Computed values

We ran r²SCAN on Nb3B2 (P4/mbm, No. 127) (at the lattice parameters of V3B2) and found that its resistivity from phonons at 300 K (in the basal plane) is 6.357 μΩ cm, its resistivity from phonons at 300 K (along c) is 3.900 μΩ cm, its electron-phonon coupling constant λ is 0.218 and its electrons' mean free path at 300 K is 21.89 nm.